TiNbSbO₆ (Cc)
functional: r2SCAN
net spin moment: 0.00 μ_B/atom

ErBiO₃ (R3c)
functional: r2SCANh
remark: 4f moments left out
net spin moment: 0.00 μ_B/atom

Sc4AsTe3 (Cmmm)
functional: r2SCAN+rVV10
net spin moment: 0.00 μ_B/atom

MgFeVMo₃O₁₄ (P2₁)
functional: r2SCAN+U
net spin moment: 0.00 μ_B/atom

MnSn₂O₆ (P4₂/mnm)
functional: r2SCAN
remark: the magnetic order is undecided
net spin moment: 0.33 μ_B/atom

Cu₂CdGeTe₂Se₂ (C2)
functional: r2SCAN+rVV10
net spin moment: 0.00 μ_B/atom

Sc₂VO₅ (P1)
functional: r2SCAN
remark: the magnetic order is undecided
net spin moment: 0.12 μ_B/atom

Cu₂CoSiO₅ (P2₁)
functional: r2SCAN+U
net spin moment: 0.00 μ_B/atom

Mn₅FeCo₄ (P4/mmm)
functional: r2SCAN
remark: the magnetic order is undecided
net spin moment: 1.82 μ_B/atom

Ta₄Ni₂C (Fd3̄m)
functional: r2SCAN
net spin moment: 0.00 μ_B/atom

Zn₂CoTeO₆ (C2/c)
functional: r2SCAN+U
net spin moment: 0.00 μ_B/atom

layered LiNbO₂
functional: HSE06
net spin moment: 0.00 μ_B/atom

Bi₂CoMnO₆ (C2/c)
functional: r2SCAN+U
net spin moment: 0.60 μ_B/atom

LiCoMnO4 (Imma)
functional: r2SCAN
net spin moment: 0.00 μ_B/atom

ErMnAl (Imma)
functional: r2SCAN
remark: 4f moments left out
net spin moment: 0.00 μ_B/atom

Ca₂PtIn₈ (P4/mmm)
functional: r2SCAN
net spin moment: 0.00 μ_B/atom

Na2Sn3 (Fdd2)
functional: r2SCAN
net spin moment: 0.00 μ_B/atom

HgZnTeSe (R3m)
functional: r2SCAN+rVV10
net spin moment: 0.00 μ_B/atom

BiAl(BO3)2 (R-3)
functional: r2SCAN0
net spin moment: 0.00 μ_B/atom

SrGa2P2 (R-3m)
functional: HSE06
net spin moment: 0.00 μ_B/atom

Th₄SiAs₃ (P2/c)
functional: r2SCAN+rVV10
net spin moment: 0.00 μ_B/atom

SrCa₃O₄ (C2/m)
functional: r2SCAN
net spin moment: 0.00 μ_B/atom

Ti₄C₃Bi (R3̄m)
functional: r2SCAN
remark: the magnetic order is undecided
net spin moment: 0.00 μ_B/atom

TaMo₂O₆ (P4₂/mnm)
functional: r2SCAN+rVV10
net spin moment: 0.00 μ_B/atom